Calculated properties

At the PBEsol level, the (100) surface of CoPt2Ni in I4/mmm (9.4 Å film) shows a density of states within about 0.2 eV of the Fermi energy of 1.337 states/eV per atom, a spin polarisation in the vicinity of the Fermi level of -60.78 % and a maximum spin magnetic moment on a single atom of 2.038 μB.
According to r²SCAN, the (10-10) surface of ScV2B6 in P6/mmm (4.5 Å film) has a density of states within about 0.2 eV of the Fermi energy of 0.537 states/eV per atom.
According to HSE06, the (100) surface of CaCo2BP in I4mm (3.6 Å film) has a density of states within about 0.2 eV of the Fermi energy of 0.524 states/eV per atom.
According to r2SCAN+D3(BJ), a 2D sheet of ZrVTe4 in P2/m (2 layers) (remark: doubtful) has a density of states within about 0.2 eV of the Fermi energy of 0.361 states/eV per atom and a spin polarisation in the vicinity of the Fermi level of 45.60 %.
At the r2SCAN+SOC level, the (010) surface of HfZrW2C4 in C2/m (7.9 Å film) shows a density of states within about 0.2 eV of the Fermi energy of 0.410 states/eV per atom.
At the PBEsol level, the (11-20) surface of SrAuAg in P-6m2 (9.4 Å film) shows a density of states within about 0.2 eV of the Fermi energy of 0.373 states/eV per atom.
At the PBEsol level, the (001) surface of Ba2AuSe in Pmmn (9.4 Å film) shows a density of states within about 0.2 eV of the Fermi energy of 1.084 states/eV per atom.
At the PBEsol level, the (100) surface of Sc2PdZn6 in C2/m (9.0 Å film) shows a density of states within about 0.2 eV of the Fermi energy of 0.615 states/eV per atom.
According to PBEsol, the (101) surface of Ca2ScPd3 in P4/mmm (9.6 Å film) has a density of states within about 0.2 eV of the Fermi energy of 0.611 states/eV per atom.
According to r²SCAN, the (100) surface of TiAlN in I-4m2 (6.2 Å film) has a density of states within about 0.2 eV of the Fermi energy of 0.434 states/eV per atom.
According to PBEsol, the (110) surface of WCrFeAl in F-43m (4.1 Å film) has a density of states within about 0.2 eV of the Fermi energy of 0.822 states/eV per atom, a spin polarisation in the vicinity of the Fermi level of -10.07 % and a maximum spin magnetic moment on a single atom of 2.187 μB.
According to PBEsol, the (100) surface of Ti3Al in I4/mmm (3.9 Å film) has a density of states within about 0.2 eV of the Fermi energy of 1.429 states/eV per atom.
At the r²SCAN level, the (100) surface of Sr3Cu2Ga7 in C2/m (4.6 Å film) (remark: doubtful) shows a density of states within about 0.2 eV of the Fermi energy of 0.514 states/eV per atom.
At the r²SCAN level, the (110) surface of TaMo10 in C2/m (8.3 Å film) shows a density of states within about 0.2 eV of the Fermi energy of 0.860 states/eV per atom.
According to HISS, Mo2RuNi in I4/mmm has a density of states within about 0.2 eV of the Fermi energy of 0.391 states/eV per atom and an average v_F of 8.557 10⁵ m/s.
At the HSE06 level, the (010) surface of Y2PtGa2 in C2/m (4.3 Å film) shows a density of states within about 0.2 eV of the Fermi energy of 0.677 states/eV per atom.